When an O vacancy (charge 0; 0.5 Å into the amorphous HfO2 from the interface; nearest its centre are Hf at 1.8 Å, Al at 1.8 Å and O at 2.2 Å) in a stack of bilayer of a-HfO$_2$ on top of a-Al$_2$O$_3$ is calculated with PBEsol on HSE06 geometries (remark: atoms' shifts narrowly missed their lab check; one small model of the interface), the initial-state Hf 4f binding-energy shift caused by the defect (one atom 2.5 Å from the defect's centre) is -0.08 eV, the initial-state O 1s binding-energy shift caused by the defect (one atom 2.6 Å from the defect's centre) is 0.16 eV, the initial-state O 1s binding-energy shift caused by the defect (one atom 2.7 Å from the defect's centre) is -0.47 eV, the initial-state O 1s binding-energy shift caused by the defect (one atom 2.8 Å from the defect's centre) is -0.08 eV, the initial-state O 1s binding-energy shift caused by the defect (one atom 2.9 Å from the defect's centre) is 0.13 eV and the initial-state O 1s binding-energy shift caused by the defect (one atom 3.0 Å from the defect's centre) is 0.17 eV.